## wurtzite AlN [P63mc], Li on Al's site next to interstitial H, charge -1
DFT-r2SCAN results
remark: such values missed their lab check, which had only other elements
initial-state Al 2p binding-energy shift from the perfect crystal (mean over 3 atoms 3.0 Å from the defect's centre): -0.28 eV
initial-state Al 2p binding-energy shift from the perfect crystal (mean over 5 atoms 3.1 Å from the defect's centre): -0.76 eV
initial-state Al 2p binding-energy shift from the perfect crystal (mean over 3 atoms 3.2 Å from the defect's centre): -0.70 eV